First-principles data

r2SCAN+rVV10 run on YbAu2In (space group Fm-3m) finished: incompressibility = 93 GPa
DD-RSH-CAM run on ordered Mg0.125Zn0.875O (space group P3m1) finished: computed E_g (DD-RSH-CAM) = 4.34 eV
r2SCAN+rVV10 run on Cu2AlSe3 (space group Imm2) finished: V/N = 21 Å³/atom
r2SCAN meta-GGA run on anti-CdI2-type tantalum hemicarbide(10-10) surface finished: vacuum work function = 3.7 eV
r2SCAN meta-GGA run on CuNi2O4(100) surface (space group Fd-3m) finished: surface energy σ = 1.0 J/m2
r2SCAN meta-GGA run on Nb3Be3B (space group Cmcm) finished: G = 145 GPa, Young modulus = 346 GPa
r2SCAN meta-GGA run on Ca2ZnGe2 (space group C2/m) finished: total magnetic moment per atom = 0.0 μB/atom
r2SCAN meta-GGA run on ErNi4Ge (space group Cmmm) finished: G = 75 GPa, Young modulus = 196 GPa
r2SCAN meta-GGA run on Pt4Si (space group Cmmm) finished: total magnetic moment per atom = 0.0 μB/atom
r2SCAN meta-GGA run on Tl2GeO3 (space group Cmc2_1) finished: mass density = 7.79 g/cm3, E_compound − E_competing phases = 21 meV per atom, E_coh per atom = 4.05 eV per atom
r2SCAN meta-GGA run on LiCu7Sb8F48 (space group Fm-3m) (remark: the magnetic order is undecided) finished: largest local moment = 0.06 Bohr magnetons, magnetization = 0.00 T
r2SCAN meta-GGA run on Ba6Ir (space group Pnma) finished: mass density = 4.12 g/cm3, E_compound − E_competing phases = -41 meV per atom, E_coh per atom = 2.96 eV per atom, total DOS at the Fermi energy = 0.61 per eV per atom
r2SCAN+rVV10, from the elastic constants run on CaHg2 (space group P6/mmm) finished: polycrystalline P-wave velocity V_P = 2.83 km s⁻¹, polycrystalline transverse sound velocity = 1.50 km s⁻¹, Debye temperature (T_D) derived from the elastic tensor = 167 K
r2SCAN+rVV10 run on VNi6Al (space group P4/mmm) finished: formation energy from the elements = -0.3 eV per atom
r2SCAN meta-GGA run on BaLaGaO4 (space group P212121), (012) surface finished: surface energy σ = 1.0 J/m2
r2SCAN meta-GGA run on TmNi2Ge2 (space group I4/mmm) finished: mass density = 9.23 g/cm3, E_compound − E_competing phases = -34 meV per atom, total DOS at the Fermi energy = 0.59 per eV per atom
r2SCAN meta-GGA run on W5Si3 (space group I4/mcm) finished: r2SCAN E_ad(H2O) = -0.95 eV
r2SCAN+rVV10 run on MnGa4 (space group Im-3m) finished: formation energy from the elements = -0.1 eV per atom
r2SCAN+rVV10 run on Nb2S (space group C2/m) finished: formation energy from the elements = -0.8 eV per atom
r2SCAN meta-GGA run on SrPr4Sn15 (space group P4/mmm), interstitial O atom (O_i) (remark: 4f moments left out) finished: ΔV_rel(O_i) = 29.8 Å3, total magnetic moment of the cell with one extra O atom relative to the pristine cell = 0.00 Bohr magnetons
r2SCAN meta-GGA run on ordered Cd0.25Zn0.75S (space group P-43m) finished: V/N = 21 Å³/atom
G₀W₀@r2SCAN, before the exciton run on Bi2GeSe4 (space group R3m) finished: computed G0W0 band gap without excitonic effects = 0.44 eV
RPA, on RPBE's structures run on L12 VRh3(111) surface finished: E_ads^RPA(CO) = -1.57 eV
r2SCAN meta-GGA run on Ti5Os(110) surface (space group Cmmm) finished: surface energy σ = 2.2 J/m2
HSE06 hybrid DFT run on Sn5W8O22 (space group P6_3/m) finished: formation energy from the elements = -1.8 eV per atom
r2SCAN+rVV10 run on Ag2HgGeSeS3 (space group Cm) finished: V/N = 23 Å³/atom
r2SCAN meta-GGA run on Ba2BiIrO6(10-11) surface (space group R-3) finished: surface energy σ = 0.6 J/m2
r2SCAN meta-GGA run on V13Cr3 (space group Amm2) finished: mass density = 6.61 g/cm3, E_coh per atom = 4.42 eV per atom, total DOS at the Fermi energy = 1.39 per eV per atom
r2SCAN meta-GGA run on Y4CoGa12 (space group Im-3m), interstitial B atom (B_i) finished: ΔV_rel(B_i) = 8.2 Å3, total magnetic moment of the cell with one extra B atom relative to the pristine cell = 0.00 Bohr magnetons
r2SCAN+rVV10 run on Rb3SbSe3 (space group P2_13) finished: total magnetic moment per atom = 0.0 μB/atom
HSE06 hybrid DFT run on TbInGe2O7 (space group C2) (remark: 4f levels left out) finished: computed electronic band gap = 4.7 eV
r2SCAN meta-GGA run on Sc4Rh3Cu (space group Im-3m) finished: incompressibility = 135 GPa